{"compound": "Sn_Ga substitutional defect near the amorphous SiO2–amorphous InGaZnO4 interface, model 2", "system": "4-coordinated site (all O) in amorphous InGaZnO4, 3.9 Å away from interface 1", "method": "r²SCAN", "remark": "one site in one model; shallow levels aren't counted", "equilibrium charge state over the entire bandgap of amorphous InGaZnO4 [e]": 1}